Crystal & Space group & Method & Remark & Hole conductivity effective mass (directional harmonic mean) [m_e] \\
\hline
LuYAl₂O₆ & R32, #155 & GGA-PBE & - & 0.899 \\
lead strontium titanium oxide PbSrTi$_2$O$_6$ & No. 123 & SCAN & doubtful & 1.408 \\